DFT results

formula  space group  system  method  remark  result  expt.
GeC (germanium carbide)  -  two-dimensional (2D) nanosheet, 2L, parallel orientation, C eclipsing C  PBEsol  -  ionization potential 4.38 eV  -
GaAlCO  P3m1  -  MACE-MPA-0 (machine-learned potential)  -  shear modulus (Hill average) 59.37 GPa; Young's modulus (Hill average) 155.6 GPa; elastic constant C11 235.2 GPa; elastic constant C12 104.0 GPa; elastic constant C13 86.66 GPa; elastic constant C33 210.1 GPa  -
Li  Fm-3m  -  r2SCAN  -  lattice constant a 4.381 Å; density 0.548 g/cm³; mean distance to the nearest neighbour 3.098 Å; mean distance from Li to its 12 nearest neighbours 3.098 Å  a = 4.41 Å (A1, produced by deformation at low temperature), density 0.5445 g/cm³ (ccp, 78 K)
Ba4BiSb  I4mm  1/1 superlattice  r2SCAN  -  volume 44.4 Å³/atom  -
CrPCl  -  sheet  HSE06  -  magnetic moment 0.67 μB/atom  -
ordered In0.5Ga0.5Se  -  two-dimensional (2D) nanosheet, untwisted bilayer, Se facing a hollow of the other layer  PBE+D3(BJ)  doubtful  ionization potential 5.74 eV  -
NaBiSe2  P3m1  -  HSE06  -  computed band gap 1.80 eV  -
PdNiTe2Se2  P2/m  1/1 superlattice  LDA  doubtful: it includes the strain energy of another functional's geometry  formation energy -0.32 eV/atom  -
WSTe  -  two-dimensional (2D) nanosheet, 180°-twisted bilayer, S-on-Te stacking  r2SCAN  doubtful: the gap is so narrow that the bands may be crossed or inverted  computed smallest direct gap 0.468 eV  -
MoTe2  -  sheet, two layers, parallel, Te over Te  PBE  -  computed smallest direct gap 1.113 eV  -
Be2YNbSiGe  P-3m1  2/2 superlattice  PET-OMAD-S (machine-learned potential)  -  volume 14.9 Å³/atom  -
BiSbSe3  -  two-dimensional (2D) nanosheet, 2L, θ = 180°, Se aligned over a deeper Se atom  HSE06  -  computed band gap 0.88 eV  -
LiMg  P-3m1  2/2 superlattice  LDA (VWN)  -  density of states within about 0.4 eV of the Fermi level 0.466 states/eV per atom  -
Sb2SeTe2  -  sheet, two layers, turned 180°, Te over Se  HSE06@PBE  doubtful  ionization potential 5.42 eV  -
HfSeS  P3m1  3/3 superlattice  PBE+D3(BJ)  -  density 7.013 g/cm³; mean distance to the nearest neighbour 2.598 Å; lattice constant a 3.661 Å; lattice constant c 17.72 Å; mean distance from Se to its 3 nearest neighbours 2.662 Å; mean distance from S to its 3 nearest neighbours 2.548 Å  -
ordered PbGe0.5Si0.5  P-4m2  -  LDA (VWN)  -  density of states within about 0.4 eV of the Fermi level 0.153 states/eV per atom  -